[r2SCAN+rVV10] Br2Cl4K2Te [I4/m]: ρ = 3.17 g/cm3, decomposition energy (negative if stable) = 4 meV atom⁻¹, cohesive energy of the solid = 2.77 eV/atom
[r²SCAN] alpha-monocalcium silicate [C2/c]: ρ = 2.92 g/cm3, decomposition energy (negative if stable) = 17 meV atom⁻¹, cohesive energy of the solid = 6.31 eV/atom [experimental value: CaSiO3 (wollastonite (β), P-1): density 2.9 g/cm³]
[r2SCAN+rVV10] CoFe3Ga [Cm], (20-1) surface: E_surf = 2.3 J m-2
[r²SCAN] antiperovskite Ca3OSn [Pm-3m]: incompressibility = 60 GPa
[r²SCAN] B24IrTi11 [R-3m]: magnetization M = 0.0 μ_B/atom
[r2SCAN+rVV10] LaN5Th4 [I4/m]: G-modulus = 88 GPa, elastic modulus = 226 GPa
[r²SCAN] BePd2Ti [P4/mmm]: heat of formation = -0.6 eV/atom
[r²SCAN] CuZn2AlO4 [I-42m]: atomic volume = 11 Å³ per atom
[r²SCAN] Ca2O4Pt [Pbam]: atomic volume = 13 Å³ per atom
[r2SCAN+rVV10] Al2Te6Zn3 [R3], neutral vacancy on the tellurium sublattice (V_{Te}): ΔM_tot per vacancy = 0.00 μ_B
[r²SCAN] Hf5N6Ti [C2/m], (131) surface: E_surf = 1.6 J m-2
[r²SCAN] Ta2V2C3 [R-3m], (10-14) surface: E_vac − EF = 3.2 eV
[r2SCAN+rVV10] Bi2CZr2 [R-3m]: ρ = 8.98 g/cm3, decomposition energy (negative if stable) = 9 meV atom⁻¹, cohesive energy of the solid = 5.63 eV/atom, density of states at the Fermi level = 0.32 per eV per atom
[r²SCAN] Au11GaLa [C2/m], neutral vacancy on the gallium sublattice (V_{Ga}), Ga-rich growth conditions: defect formation enthalpy ΔHf = 0.8 eV
[r2SCAN0] Ba9Ca17CrO27 [Cm]: heat of formation = -2.9 eV/atom
[r²SCAN] Hf3OZn [Cmcm]: magnetization M = 0.0 μ_B/atom
[HSE] indium orthovanadate-I: calculated direct gap Eg^dir = 4.78 eV, ρ = 4.62 g/cm3, decomposition energy (negative if stable) = 20 meV atom⁻¹ [experimental value: InVO4 (phase not stated): density 4.61 g/cm³ (crystalline phase)]
[r²SCAN] Fe5Ti [Cmmm]: heat of formation = -0.1 eV/atom
[HSE] Ag2CaTe2 [P-3m1]: calculated direct gap Eg^dir = 1.83 eV, calculated band gap with SOC = 1.55 eV
[r²SCAN] Mg2O5Te [C2/c], (11-2) surface: E_surf = 1.2 J m-2
[r²SCAN] MnFe14Co [R3m]: incompressibility = 169 GPa
[r²SCAN] CeMgRu [C2/m]: ρ = 6.54 g/cm3, decomposition energy (negative if stable) = 11 meV atom⁻¹, cohesive energy of the solid = 4.34 eV/atom, density of states at the Fermi level = 0.75 per eV per atom
[r²SCAN] GaSiY2 [Amm2]: heat of formation = -0.9 eV/atom
[r2SCAN+U] Ga4LaMn3O12 [Im-3]: ρ = 6.31 g/cm3, decomposition energy (negative if stable) = 16 meV atom⁻¹